Computed values

formula & symmetry & functional & energy of formation [eV per atom] \\
\hline
orthorhombic AuSbTe & Pca21 & r2SCAN meta-GGA & -0.1 \\
Rb & P63/mmc & r2SCAN+rVV10 & 0.0 \\